Computed values

DFT (PBEsol) gives a neutral indium vacancy (V_In) in InAs (P3m1) (36-atom cell) a total spin moment m_s of the cell of 0.945 μ_B and a largest local magnetic moment (spin contribution) of 0.052 μ_B.

DFT (PBEsol) predicts that fluorine at the oxygen position (F_O) in calcite CaCO3 (R-3c) (1 in 24) has a total spin moment m_s of the cell of 1 μ_B and a largest local magnetic moment (spin contribution) of 0.228 μ_B.

DFT (PBE) predicts that bromine at the selenium position (Br_Se) (site 1 of 2) in ordered GeS0.5Se1.5 (C2) (under +2% of biaxial strain in the (100) plane ({001} on the underlying tetragonal axes), 1 in 18) has a total spin moment m_s of the cell of 1 μ_B and a largest local magnetic moment (spin contribution) of 0.075 μ_B.

DFT-LDA predicts that a neutral Ga vacancy (3-fold site) in Ga2CS (R3m) (28-atom cell) has a total spin moment m_s of the cell of 2.946 μ_B and a largest local magnetic moment (spin contribution) of 0.761 μ_B.